crystal; case; method; remark; result
interstitial hydrogen near the interface between amorphous Al₂O₃ and the underlying amorphous SiO₂; depth of 5.1 Å in amorphous SiO₂ from interface 1, 1 O neighbor(s) in charge state +1, 1 Si neighbor(s) in charge state -1; HSE06 hybrid DFT; "one site in one model; its depth differs with its charge"; "net magnetic moment (spin only) in charge state -1 0.00 Bohr magnetons; distance from the H atom to its nearest bonded neighbor, Si, in the -1 charge state 1.465 angstrom; IAO charge on the hydrogen atom (q = -1) -0.18 e"
a free-standing (011) film of 4 cation layers cut from polar orthorhombic (Pca21) HfO2; polar axis c, with 3 H2O taken up on each face and 1 × (H⁺ taken off on the positive face and H⁺ added on the negative face) per 37 Å² cell; r2SCAN+rVV10; not checked against measurements; "tensile surface stress along the 5.22 Å in-plane lattice vector (compression negative) -0.90 N/m; surface stress τ transverse to the 5.22 Å unit-cell edge (τ > 0 tensile) 0.95 N/m; absolute in-plane shear surface stress parallel to the 5.22 Å cell edge 0.03 N/m"